the gas-phase dissociative electron attachment e⁻ + SiH2(py) → SiH(py)⁻ + H (py: pyridine) was studied in ωB97M-V//ωB97X-D3(BJ) (remark: not checked against measurements; spin-contaminated), where its 0 K thermochemical threshold energy equals 2.32 eV. Within RPBE, an adatom of zirconium on the CrB-type ZrSi(001) surface terminated by both Si and Zr atoms (unreconstructed surface) (remark: not checked against measurements; its lowest form is Zr on Si's site plus Si adatom; this ideal face wouldn't be stable in equilibrium) is found to have an effective formation energy, measured from the perfectly stoichiometric bulk crystal at 300 °C of 1.54 eV. Within B2GP-PLYP-D3(BJ)//ωB97X-D3(BJ), the gas-phase electron-impact dissociative ionization e + SeBr(NH2) → Se(NH2)⁺ + Br + 2e (remark: not checked against measurements) is found to have a 0 K thermochemical threshold energy of 10.60 eV. Within B2GP-PLYP-D3(BJ)//ωB97X-D3(BJ), the gas-phase ion-pair formation e⁻ + GaMe(NHMe) → Ga(NHMe)⁺ + CH3⁻ + e⁻ (remark: not checked against measurements) is found to have a 0 K thermochemical threshold energy of 9.01 eV. Within a collision-limit estimate on ωB97M(2)//PBE0-D3(BJ), the gas-phase reaction TaCl5(NCMe) → TaCl5 + MeCN (NCMe: acetonitrile) (remark: not checked against measurements) is found to have a log10(k∞,max/s⁻¹) at 200 °C of 8.8, a log10(k∞,max/s⁻¹) at 300 °C of 10.4 and a log10(k∞,max/s⁻¹) at 400 °C of 11.5. Within transition-state theory on optB88-vdW//r2SCAN+rVV10, the reaction O-H* + SiMe3(NMe2) → O-SiMe3* + HNMe2 (SiMe3(NMe2) = (dimethylamino)trimethylsilane) on amorphous TiO2 surface with an OH density of 4.1 nm⁻² (1.46 nm² supercell, gas pressure 10 Pa) (remark: r2SCAN+rVV10 missed its lab check on sticking probabilities; one patch of a glass that a learned potential made) is found to have a log₁₀ of the net reaction rate per surface site (s⁻¹) at 150 °C, side reactions ignored of 4.4, a log₁₀ of the net reaction rate per surface site (s⁻¹) at 250 °C, side reactions ignored of 4.3, a log₁₀ of the net reaction rate per surface site (s⁻¹) at 350 °C, side reactions ignored of 4.1 and a log₁₀ of the net reaction rate per surface site (s⁻¹) at 450 °C, side reactions ignored of 3.6. The reaction C5H13O3Si* + H2 → C5H14O3Si + H* at a full inhibitor layer of trimethoxy(propyl)silane (bound by Si(nPr)(OMe)3 + H* → SiC5H13O2* + CH4O; 2.5 per nm²) on amorphous HfO2 surface with an OH density of 6.7 nm⁻² (1.19 nm² supercell) was studied in optB88-vdW//r2SCAN+rVV10 (remark: r2SCAN+rVV10 missed its lab check on layers' densities and losses; a higher saddle may lie on the way; an approximate top, which may be no true saddle; an unconfirmed saddle; one patch of a glass that a learned potential made; the reference surface relaxed to a lower form; the saddle may be that of another motion), where its reaction barrier from the adsorbed state equals 1.71 eV and its E_TS − E(separated reactants) equals 1.64 eV. Within HSE06 on r2SCAN geometries, a Ga atom (bonded to 6 O; 2.57 Å from the defect) at interstitial H (charge +1; as a hydroxyl; nearest metals Zn at 2.4 Å, Zn at 2.5 Å, Ga at 2.6 Å, Zn at 2.7 Å and In at 2.7 Å) in amorphous In-Ga-Zn oxide (In:Ga:Zn = 1:3:2) (remark: such values missed their lab check; a learned potential made the glass) is found to have a C_Q(⁷¹Ga) of 26.9 MHz. Within HSE06//r2SCAN+rVV10, chlorinated α-Al2O3(0001), with 5.1 terminal Cl and 5.1 bridging OH per nm² (remark: a thin slab's edges, which may be those of its other face) is found to have a vacuum-aligned VBM energy of -9.45 eV and an absolute CBM position (vacuum level at 0) of -2.57 eV. A Mo atom (in a molecule with no bond to the surface; bonded to 12 C) of intact adsorbed Mo(C6H6)2 on OH-terminated amorphous SiO2 (4.1 OH nm⁻²) (coverage 0.69 × 10¹⁴ cm⁻²) was studied in r2SCAN on r2SCAN+rVV10 geometries (remark: one small patch, and a learned potential made the glass; the surface is metastable, as it has a lower form), where its ground-state Bader charge of Mo equals 0.93 e, its Bader charge on Mo in the core-hole state, including the charge of the hole equals 0.77 e and its adsorbate Bader electron gain in the core-hole state (overstates charge transfer) equals 0.08. the aqueous conversion of [In(C2H7NO)2(H2O)2]³⁺ (distorted octahedral, singlet, ligand bound by 2 alcohol OH and 2 amine N, protonated at coordinated alcohol O ×2) to [In(C2H7NO)(C2H8NO)(OH)(H2O)3]³⁺ (octahedral, singlet, ligand bound by 1 alcohol OH and 1 amine N, protonated at alcohol O, amine N and coordinated alcohol O) (balanced by liquid water; ligand, in any protonation state: ethanolamine) was studied in PBE0-D3(BJ)/SMD//B3LYP-D4 with no outer waters (remark: not checked against measurements), where its standard Gibbs free energy change at 25 °C equals 20.1 kJ mol⁻¹. the reaction RuO(tmm)* → Ru(tmm)* + O* on Ru(10-11) (tmm: trimethylenemethane) was studied in RPBE//rev-vdW-DF2 (remark: this method puts whole depositions too far uphill), where its reaction energy at infinite separation of the adsorbed species equals -0.19 eV. Within DFT (LDA), scandium-doped HfO2 in the polar Pca2_1 phase, Sc on 6.25% of cation sites with compensating V_O on 1.56% of O sites (film orientation (001), biaxial strain +1%, alloy model: one Hf30Sc2O63 SQS, domain state: single, tensor axes: 1 = long axis, 3 = P direction from the fluorite reference) (remark: not checked against measurements) is found to have an elastic stiffness coefficient c11 (Voigt notation) of 377 GPa, an elastic stiffness coefficient c22 (Voigt notation) of 396 GPa, an elastic stiffness coefficient c33 (Voigt notation) of 383 GPa, an elastic stiffness coefficient c23 (Voigt notation) of 129 GPa, an elastic stiffness coefficient c13 (Voigt notation) of 119 GPa and an elastic stiffness coefficient c12 (Voigt notation) of 142 GPa. Si in place of one Rh atom 0.5 Å below the Si-terminated MnP-type RhSi(011) surface (shortest axis b, longest axis c, silicon relaxes out of the lattice site) was studied in RPBE on rescaled rev-vdW-DF2 geometries (remark: the same calculation in rev-vdW-DF2 missed its lab check on pure metals), where its substitution energy E_sub (Si on the Rh site, elemental solid reference states) equals 1.96 eV. Sn-substituted 3C-SiC (F-43m) at a doping level of 1.5×10²¹ atoms/cm³ (3.12% of C lattice positions) (periodically doped with neutral impurities, r2SCAN cell parameters from before doping, excluding SOC) was studied in LAK on r2SCAN geometries (remark: not checked against measurements), where its M_rms·V_cell for dopant scattering of electrons (q = 1.44 Å⁻¹, states 0.00 eV from E_c) equals 110 eV Å³. Within DFT-r2SCAN, In-substituted GaN in the layered hexagonal phase, kept flat, with In at 25% cation-site occupancy (zero stress, one Ga36In12N48 special quasirandom structure (SQS)) (remark: not checked against measurements) is found to have an a-axis lattice constant of 3.403 Å and a c-axis lattice parameter of 4.848 Å.